According to r²SCAN, a pair made of a magnesium substitutional on silicon and a scandium substitutional on silicon in 4H-silicon carbide (4H polytype, charge -1, Cs symmetry, atom: the defect's Mg, with 4 C as neighbours) (remark: the ground state's spin is unsure) has an on-site force constant (stiffest axis, with all other atoms held) of 15.5 eV/Å², an on-site force constant (middle axis, with all other atoms held) of 12.8 eV/Å² and an on-site force constant (softest axis, with all other atoms held) of 11.0 eV/Å². According to RPBE//r²SCAN+rVV10, the etch step *RuF4 + *F → RuF5(g) (the Ru is an adatom, and takes F from the terrace) on RuAl(110) with 9.0 F per nm² on its terrace (1.00 nm² cell) (remark: not checked against measurements; includes a rearrangement of the surface; its electronic state is in doubt; other bonds change too; r2SCAN+rVV10's magnetism here may be an artefact; the open-shell product is less sure) has a desorption energy of the gaseous product of 3.54 eV. At the HSE level, a pair made of a silicon substitutional on aluminum and a zinc substitutional on aluminum in alpha-aluminum oxide (space group No. 167) (charge -1, spin 1/2, about C1 symmetry, nucleus: O with 1 Si at 1.74 Å and 3 Al at 1.89 to 2.08 Å, 1.74 Å from the atom with the most spin) (remark: this charge is never the stable one) shows an isotropic ¹⁷O hyperfine coupling a of -106 MHz, an axial ¹⁷O hyperfine coupling b (A∥ = a + 2b) of -8.00 MHz, a net spin on the atom (in its Voronoi cell) of 0.055 electrons, a net s spin on the atom (in its PAW sphere) of 0.011 electrons and a net p spin on the atom (in its PAW sphere) of 0.033 electrons. According to rev-vdW-DF2, Al(dmap)I2 adsorbed on Al-terminated NiAl(100) (dmap: 1-dimethylamino-2-propoxide) (remark: this method missed its lab check; some starts fell apart, so it may be short-lived) has an adsorption energy (negative if bound) of -2.94 eV and a formation energy (against Al(s), CH4(g), H2O(g), NH3(g), HI(g) and H2(g)) of -2.15 eV. At the HSE06 on r²SCAN geometries level, a Zn atom (bonded to 4 O; 3.79 Å from the defect) at an O vacancy holding one H (charge +1; as H on metal; the missing O was bonded to 2 Ga and 1 Zn; nearest metals Ga at 1.8 Å, Ga at 2.2 Å, Zn at 2.4 Å, Ga at 2.9 Å and Ga at 3.1 Å) in non-crystalline Ga-Zn oxide of metal composition Ga:Zn = 5:1 (remark: such values missed their lab check; a learned potential made the glass) shows a quadrupole coupling C_Q of ⁶⁷Zn of -20.7 MHz. At the r²SCAN + defect scattering theory level, interstitial C next to a vacancy of Mo in Al8Mo3 (space group C2/m) (vacancy on the 4i Mo site, in a hole beside the vacant site, cell with β = 101°) (remark: not checked against measurements; only the initial slope, as a whole at.% may add far less; may not be converged with the cell's size) shows a residual resistivity in the dilute limit (averaged over directions) of 11200 μΩ cm per at.%, a residual resistivity in the dilute limit (along a) of 8430 μΩ cm per at.%, a residual resistivity in the dilute limit (along b) of 16100 μΩ cm per at.% and a residual resistivity in the dilute limit (along c) of 9340 μΩ cm per at.%. According to r²SCAN-D4/SMD//B3LYP-D4 with no outer waters, the half-reaction [PtCl(OH)$_4$(H$_2$O)]⁻(aq) + 2 H⁺(aq) + 2 e⁻ → [PtCl(OH)$_2$(H$_2$O)]⁻(aq) + 2 H$_2$O (remark: the same calculation in ωB97M-V/SMD missed its lab check; the method's mean absolute error on like measurements is 0.26 V) has a standard reduction potential vs SHE of 0.76 V. According to HSE06 on r²SCAN+rVV10 geometries, t-phase ZrO$_2$ (space group P42/nmc) (epitaxially strained to the (011) plane of the polar phase at +1% biaxial strain, in its own lowest-energy orientation) (remark: not checked against measurements) has a highest filled level relative to the polar Pca21 film's (aligned at the anions) of -0.13 eV and a lowest empty level relative to the polar Pca21 film's (aligned at the anions) of 0.11 eV. According to optB86b-vdW, 5-layer MoSe$_2$ stacked as AbA BcB CaC AbA CaC (anion sites upper case, cation sites lower case) (bottom-up stacking notation, uppercase anions) (remark: not checked against measurements) has a lattice constant (fixed at the lone layer's) of 3.291 Å, an electrostatic potential step (vacuum above minus below) of -104.5 mV and an out-of-plane 2D polarization (positive upward) of -0.925 pC/m. According to HSE, a Si vacancy near the interface of SiO2 on Si(111) (4.7 Å into the Si from interface 2, at a site bonded to 4 Si) (remark: one site in one model; its rebonding leaves an atom further out short of a bond) has a net spin moment (charge state +2) of 0.00 μB and a shortest distance across the vacancy, Si-Si (charge state +2) of 3.78 Å. According to optB88-vdW//rev-vdW-DF2, Mo((CH3)3CN)2Cl2 adsorbed on Mo(110) precovered with 24.0 B per nm² (surface cell area 1.75 nm²) (remark: the same calculation in rev-vdW-DF2 missed its lab check on clean surfaces; an adsorbed state may be short-lived; the search may have missed a lower arrangement of the layer) has an adsorption energy (negative if bound) of -3.40 eV. According to r²SCAN-D4/SMD//B3LYP-D4 with 12 explicit outer waters, the reaction [Hf(OH)$_6$]²⁻ + C$_6$H$_6$O ⇌ [Hf(C$_6$H$_5$O)(OH)$_5$]²⁻ + H$_2$O in aqueous solution (ligand, in any protonation state: phenolate) (remark: not checked against measurements, and ωB97M-V/SMD's mean absolute error on binding constants is 2.5 log units; a structure keeps a stray imaginary mode) has a log10 of the equilibrium constant at 25 °C of 5.1. According to HSE06-D3(BJ)//r²SCAN+rVV10 with a ωB97M-V cluster correction, the reaction O-Si(SiCl3)Cl2* + H2O + NH3 → O-Si(SiCl3)Cl(OH)* + NH3·HCl (co-reactant's ligand exchange; following O-H* + Si2Cl6 → O-Si(SiCl3)Cl2* + HCl; the grafted Si is bonded to one O of the surface; SiCl3 = trichlorosilyl) on low-cristobalite SiO$_2$(101) carrying 4.9 single (Q³) SiOH groups per 100 Å² (1.63 nm² supercell) (remark: not checked against measurements) has a co-adsorption energy of both molecules before reaction (negative if bound) of -1.22 eV and a reaction energy (from the separated reactants to the adsorbed products, before desorption) of -2.17 eV. At the rev-vdW-DF2 level, BH$_3$* → BH$_2$* + H* on Rh(211) already carrying 5.6 × 10¹⁴ Cl adatoms/cm² (surface cell area 1.07 nm²) shows a B-H distance in the transition state (breaking bond) of 2.07 Å, a magnitude of the transition state's imaginary frequency (rigid slab) of 213 cm-1, a net Bader charge on the adsorbate in the transition state of 0.14 e and a zero-point correction to the forward barrier of 0.00 eV. According to transition-state theory on r²SCAN+rVV10, the reaction Si-O + CH3OH → Si-OCH3 + H-O of one molecule with one Si-O bond in Si$_{40}$O$_{40}$N$_{18}$C$_{10}$H$_{14}$ model of amorphous SiOCN with 11 at.% hydrogen (for one 1.63 Å Si–O bond chosen for its low-energy transition state, attacked Si coordinated by 4 O, leaving O by 2 Si, Si–O–Si angle 156°) (remark: not checked against measurements; the glass is a bond-switching model; may be several orders of magnitude too high; no tunnelling or back reaction) has a log10 of the rate constant in s⁻¹ (once the molecule is beside the bond, 25 °C) of -3.4 and a log10 of the rate per bond in s⁻¹ (in equilibrium with the gas at 1 bar, 25 °C) of -3.4. At the r²SCAN+rVV10 level, the band of the bend of OH bonded to Ga and In (mixed with the bend of OH bonded to two Zn; the lower in wavenumber of 2 such; one mode per cell) at the reacting site before the step O-SiH3* + H2O → O-SiH2(OH)* + H2 (earlier: SiH3(NiPr2) binds at O-H and loses NiPr2 as HNiPr2) on a-InGaZnO$_4$ (6.9 OH/nm²) (cell area 1.2 nm²) (remark: one small patch, and a learned potential made the glass) shows a share of the named motion in the band of 76 %.